First-principles data

At the r2SCAN level, HfO6Th2(311) surface (#60) shows an ionisation energy of 6.26 eV.
According to r2SCAN+rVV10, Sb2SiTe4(0001) surface (#166) has an ionisation energy of 4.82 eV.